DFT (PBEsol) run on SrPt2CuSi2 (P-3m1), As substituting for Si, 1 in 8 (remark: doubtful: it relaxed to a cell whose proportions differ from the given one's by over 8%) finished: substitution energy E_sub = 0.54 eV
r2SCAN+SOC run on monoclinic Y3Zn4Al7 (C2/m, no. 12), substitutional mercury impurity at the zinc site (9-fold site), site fraction 1/12 (remark: doubtful: it includes the strain energy of another functional's geometry) finished: substitution energy E_sub = 0.11 eV
DFT (PBEsol) run on monoclinic ordered Mg0.5Cd0.5Se0.75Te0.25 (C2, no. 5), substitutional chlorine impurity at the selenium site (site 2 of 2), site fraction 1/12 finished: substitution energy E_sub = 0.51 eV
DFT (PBEsol) run on orthorhombic ordered Mg0.4Cd0.6S0.8Se0.2 (Imm2, no. 44), substitutional phosphorus impurity at the sulfur site (site 2 of 4), site fraction 1/20 finished: substitution energy E_sub = 2.57 eV
DFT (r2SCAN) run on zircon-type LuVO4 (I41/amd), Br substituting for O, 1 in 24 finished: substitution energy E_sub = 4.57 eV
DFT (r2SCAN) run on chalcopyrite CuGaSe2 (I-42d, no. 122), substitutional vanadium impurity at the gallium site, site fraction 1/8 finished: substitution energy E_sub = -0.07 eV
PET-OMAD-S (machine-learned potential) run on tetragonal CaSc2Pt3 (P4/mmm, no. 123), substitutional strontium impurity at the calcium site, site fraction 1/4 finished: substitution energy E_sub = 0.44 eV
PET-OMat-S (machine-learned potential) run on MgCdS2 (P3m1), Ag substituting for Cd (site 2 of 3), 1 in 9 finished: substitution energy E_sub = 1.60 eV